First-principles data

non-crystalline InGaZnO₄ formed by cooling at 270 kelvin per picosecond, Ga atom (bonded to 5 O; to 4 O without the defect; 2.42 Å from the defect) at an O vacancy holding one H (charge -1; as H on metal; the missing O was bonded to 2 In and 2 Ga; nearest metals Ga at 2.1 Å, In at 2.4 Å, Ga at 2.4 Å, In at 2.8 Å and In at 3.2 Å) by HSE06 on r2SCAN geometries (remark: such values missed their lab check; a learned potential made the glass; it may ionize in a larger cell; metals trap two of the electrons, and in HSE06 such forms are almost never as stable as charge +1; includes a lasting rearrangement of the glass) → ⁷¹Ga QCC (C_Q) 21.6 MHz